First-principles data

Task: estimate the r²SCAN+rVV10 shifted to the HSE06 gap result for tetragonal Sr4BiAsO [#107].
Answer: zero-frequency electronic refractive index 2.71, ε∞ 7.35, RI at 589 nm 3.27, Δn (long-wavelength limit) 0.065, birefringence at 589 nm 0.250 and absorption threshold for vertical transitions at α = 1 μm⁻¹ 1.73 eV

Q: What does r²SCAN shifted to the HSE06 gap give for tetragonal Cs2KGa9 [#119]?
A: The zero-frequency electronic refractive index is 5.00, the ε∞ is 25.0, the RI at 589 nm is 5.01, the Δn (long-wavelength limit) is 0.772, the birefringence at 589 nm is 1.345 and the absorption threshold for vertical transitions at α = 1 μm⁻¹ is 0.77 eV.

Q: What does r²SCAN+U shifted to the HSE06 gap give for Fr2UBr6 [Fm-3m]?
A: The zero-frequency electronic refractive index is 1.78, the ε∞ is 3.16, the RI at 589 nm is 1.81, the Abbe number is 28, the absorption threshold for vertical transitions at α = 1 μm⁻¹ is 3.20 eV and the calculated absorption onset relative to the band gap is 0.16 eV.

Q: What does r²SCAN+rVV10 shifted to the HSE06 gap give for monoclinic C12N2Br2F8 [#14]?
A: The zero-frequency electronic refractive index is 1.93, the ε∞ is 3.74, the RI at 589 nm is 2.13, the Δn (long-wavelength limit) is 0.924, the birefringence at 589 nm is 1.311 and the absorption threshold for vertical transitions at α = 1 μm⁻¹ is 2.92 eV.

Task: estimate the r²SCAN+rVV10 shifted to the HSE06 gap result for W2MoS6 [P-6m2].
Answer: zero-frequency electronic refractive index 3.30, ε∞ 10.9, RI at 589 nm 3.98, Δn (long-wavelength limit) 0.749, birefringence at 589 nm 1.443 and absorption threshold for vertical transitions at α = 1 μm⁻¹ 2.14 eV

Task: estimate the r²SCAN+U shifted to the HSE06 gap result for Mg30ZnFeO32 [P4/mmm].
Answer: zero-frequency electronic refractive index 1.72, ε∞ 2.97, RI at 589 nm 1.74, Δn (long-wavelength limit) 0.002, birefringence at 589 nm 0.002 and Abbe number 58

Q: What does r²SCAN shifted to the HSE06 gap give for ZnPdPt2O6 [Cmmm]?
A: The zero-frequency electronic refractive index is 2.77, the ε∞ is 7.66, the RI at 589 nm is 3.02, the Δn (long-wavelength limit) is 0.112, the birefringence at 589 nm is 0.256 and the absorption threshold for vertical transitions at α = 1 μm⁻¹ is 2.42 eV.

Task: estimate the r²SCAN+U+rVV10 shifted to the HSE06 gap result for Tl2Fe(SeO3)2 [C2/m].
Answer: zero-frequency electronic refractive index 2.23, ε∞ 4.95, RI at 589 nm 2.34, Δn (long-wavelength limit) 0.156, birefringence at 589 nm 0.190 and absorption threshold for vertical transitions at α = 1 μm⁻¹ 2.89 eV

Task: estimate the r²SCAN+rVV10 shifted to the HSE06 gap result for C8H20Br2N2 [P21/c].
Answer: zero-frequency electronic refractive index 1.70, ε∞ 2.88, RI at 589 nm 1.72, Δn (long-wavelength limit) 0.010, birefringence at 589 nm 0.010 and Abbe number 47

Task: estimate the r²SCAN shifted to the HSE06 gap result for monoclinic CaUMo4O16 [#13].
Answer: zero-frequency electronic refractive index 2.09, ε∞ 4.38, RI at 589 nm 2.16, Δn (long-wavelength limit) 0.030, birefringence at 589 nm 0.030 and Abbe number 23

Q: What does r²SCAN+rVV10 shifted to the HSE06 gap give for monoclinic TcI3Br [#11]?
A: The zero-frequency electronic refractive index is 3.02, the ε∞ is 9.12, the RI at 589 nm is 3.58, the Δn (long-wavelength limit) is 0.334, the birefringence at 589 nm is 0.324 and the absorption threshold for vertical transitions at α = 1 μm⁻¹ is 1.25 eV.

Task: estimate the r²SCAN+U shifted to the HSE06 gap result for Pb2MnWO6 [Pnma].
Answer: zero-frequency electronic refractive index 2.36, ε∞ 5.57, RI at 589 nm 2.46, Δn (long-wavelength limit) 0.073, birefringence at 589 nm 0.105 and Abbe number 17

Task: estimate the r²SCAN+U shifted to the HSE06 gap result for orthorhombic Li3Ni2F7 [#36].
Answer: zero-frequency electronic refractive index 1.48, ε∞ 2.19, RI at 589 nm 1.49, Δn (long-wavelength limit) 0.004, birefringence at 589 nm 0.004 and Abbe number 77

Task: estimate the r²SCAN shifted to the HSE06 gap result for Na3MnH8 [I-42m].
Answer: zero-frequency electronic refractive index 1.81, ε∞ 3.28, RI at 589 nm 1.85, Δn (long-wavelength limit) 0.016, birefringence at 589 nm 0.012 and Abbe number 31

Q: What does r²SCAN+rVV10 shifted to the HSE06 gap give for C12H23Al2NO [P-1]?
A: The zero-frequency electronic refractive index is 1.65, the ε∞ is 2.72, the RI at 589 nm is 1.68, the Δn (long-wavelength limit) is 0.174, the birefringence at 589 nm is 0.197 and the Abbe number is 33.

Q: What does r²SCAN+rVV10 shifted to the HSE06 gap give for triclinic C10H15LiO2S [#2]?
A: The zero-frequency electronic refractive index is 1.69, the ε∞ is 2.84, the RI at 589 nm is 1.71, the Δn (long-wavelength limit) is 0.187, the birefringence at 589 nm is 0.207 and the Abbe number is 33.